Simulation summary

We ran r2SCAN on vanadium iron germanide (V2FeGe) [Ama2] and found that its calculated bandgap energy is 0.00 eV.
We ran r2SCAN on Sc2SbP [P63/mmc] and found that its B0 is 85 GPa.
We ran DD-r²SCANH with spin-orbit coupling on InClF2 [P42/mnm] and found that its DD-r2SCANH minimum direct gap minus fundamental gap is 0.22 eV.
When Li2BeSiO4 [Pc] (element: Li) is calculated with r²SCAN+rVV10, harmonic, the r2SCAN frequency of the lowest optical mode at Γ (negative values denote imaginary frequencies) is 208 cm-1, the ω_max(Γ) (r2SCAN, no LO-TO splitting) is 985 cm-1, the r2SCAN frequency of the softest cell-doubling mode (imaginary shown as negative) is 152 cm-1, the wavenumber of the largest imaginary mode at the r²SCAN level (written as negative, 0 if absent) is 0 cm-1, the maximum phonon wavenumber at the r2SCAN level is 1072 cm-1 and the average phonon frequency ⟨ω⟩ calculated with r2SCAN is 532 cm-1.
We ran RPBE on the spinel ZnCr2O4 (1 0 0) surface and found that its ΔE_O (RPBE) is 0.52 eV, its ΔE_Cl (RPBE) is -1.44 eV and its oxygen adsorption energy minus chlorine adsorption energy calculated with the RPBE functional is 1.96 eV.
When AlI3Cl6 [C2/c] is calculated with r2SCAN, the B0 is 5 GPa.
When neodymium tungsten oxide (Nd2W3O12) [C2/c] is calculated with r2SCAN, the volumetric mass density is 6.91 g/cc and the E_hull (compound itself excluded from the hull) is -9 meV per atom. As measured, Nd2W3O12 (C2/c) has a density of 7030 kg/m³.
When lithium neodymium titanium oxide (LiNdTiO4) [P4/nmm] is calculated with r2SCAN, the volumetric mass density is 5.22 g/cc and the E_hull (compound itself excluded from the hull) is 14 meV per atom.
When OsAl2 [I4/mmm] is calculated with r²SCAN-L, the formation enthalpy is -0.59 eV atom⁻¹.
When the (111) surface of Y3CdO [Pm-3m] is calculated with r²SCAN+rVV10, the E_surf is 1.36 J m-2.
When Sr2Ga7Ge [P-4m2] is calculated with r²SCAN+rVV10, the volumetric mass density is 5.85 g/cc, the E_hull (compound itself excluded from the hull) is 24 meV per atom, the atomization energy per atom is 3.37 eV atom⁻¹ and the Fermi-level density of states is 0.21 per eV per atom.
We ran r2SCAN on ZrFe2SiC [Cmcm] and found that its shear modulus of elasticity is 86 GPa and its elastic modulus (E) is 221 GPa.